| compound | symmetry | case | theory | remark | result |
|---|---|---|---|---|---|
| Ba3TaAs3O | Pnma | - | r²SCAN+rVV10 and r²SCAN | - | wavenumber of the most intense infrared band 677 cm^-1; infrared intensity I_IR of the strongest IR-active phonon 717 km/mol; total intensity of the IR-active modes 2535 km/mol; highest polar LO phonon frequency 696 cm^-1 |
| CaSc2S4 | Pnma | - | HSE06 | - | clamped-ion dielectric permittivity ε(∞) 6.19; index of refraction (n) 2.49; refractive index anisotropy (Δn) 0.090; sub-gap reflectivity R 0.182; electronic polarisability 22.0 Å³ per formula unit |
| zirconium(IV) sulfide | P6_3mc | - | r²SCAN+rVV10 | - | highest phonon frequency ω_max 352 cm^-1; phonon band center 219 cm^-1; Debye temperature from the first moment of the phonon density of states 420 K; largest frequency gap in the phonon band structure 0 cm^-1; ZPE 40.7 meV per atom; constant-volume specific heat (Cv, 298 K) 0.434 kJ/(kg K) |
| C5H5N2NaO4 | P-1 | - | r²SCAN+SOC | - | Seebeck coefficient along the most conductive principal axis at 900 K without doping 40 uV/K; intrinsic thermopower along the second most conductive direction at 900 K 1096 uV/K; zero-doping Seebeck coefficient at 900 K in the third most conductive principal direction 692 uV/K |
| Ru2NbAl | Fm-3m | holes | HSE06+SOC | - | Seebeck coefficient at 300 K and a carrier concentration of 1e+18 cm⁻³ 370 uV/K; Seebeck coefficient at 300 K and a carrier concentration of 1e+19 cm⁻³ 257 uV/K; Seebeck coefficient at 300 K and a carrier concentration of 1e+20 cm⁻³ 107 uV/K; Seebeck coefficient at 300 K and a carrier concentration of 1e+21 cm⁻³ 37 uV/K |
| CuAuGa2O4 | P-6m2 | - | r²SCAN | - | conduction-band Fröhlich electron–phonon coupling constant 0.611; electron polaron binding energy E_p 42 meV; electron effective mass including polaronic renormalisation 0.52 m₀; hole polaron coupling constant (Froehlich alpha) 1.12; hole-polaron binding energy E_b 80 meV; hole polaron effective mass 1.0 m₀ |
| Li5TaO5 | C2/c | n-type carriers | r²SCAN+SOC | - | Seebeck coefficient at 600 K and a carrier concentration of 1e+18 cm⁻³ -551 uV/K; Seebeck coefficient at 600 K and a carrier concentration of 1e+19 cm⁻³ -354 uV/K; Seebeck coefficient at 600 K and a carrier concentration of 1e+20 cm⁻³ -170 uV/K; Seebeck coefficient at 600 K and a carrier concentration of 1e+21 cm⁻³ -48 uV/K |
| argyrodite Li6O(PO4)Br | - | n-type carriers | HSE06+SOC | - | Seebeck coefficient at 300 K and a carrier concentration of 1e+18 cm⁻³ -414 uV/K; Seebeck coefficient at 300 K and a carrier concentration of 1e+19 cm⁻³ -223 uV/K; Seebeck coefficient at 300 K and a carrier concentration of 1e+20 cm⁻³ -74 uV/K |
| dysprosia | P-3m1 | - | r²SCAN | - | percentage lattice strain Δa/a at 1% volume dilatation 0.22; percentage change in lattice constant c for a volume change of 1% 0.56 |
| LuWO4Cl | P-1 | - | HSE06 | - | clamped-ion dielectric permittivity ε(∞) 3.31; index of refraction (n) 1.82; refractive index anisotropy (Δn) 0.064; sub-gap reflectivity R 0.084; electronic polarisability 12.2 Å³ per formula unit |
| MgZnSeS | P3m1 | at 300 K | r²SCAN | - | κ_L along a 19 W/m-K; b-axis lattice thermal conductivity 19 W/m-K; lattice thermal conductivity κ_l in the c direction 14 W/m-K |
| TlSe-type In0.5Ga0.5Se | - | - | r²SCAN+SOC | The undoped crystal's own electrons and holes change the coefficient by 10 μV/K or more up to 10²⁰ per cm³ at 300 K, up to 10²⁰ at 600 K and up to 10²⁰ at 900 K, and the second set's often at heavier doping and lower temperature too. Those values hang on the overlap, and on giving electrons and holes the same relaxation time. r2SCAN can close a real gap. HSE06 gives these bands a gap of 0.10 eV | intrinsic thermopower at 300 K 31 uV/K; intrinsic thermopower at 600 K 17 uV/K; intrinsic thermopower at 900 K 2 uV/K |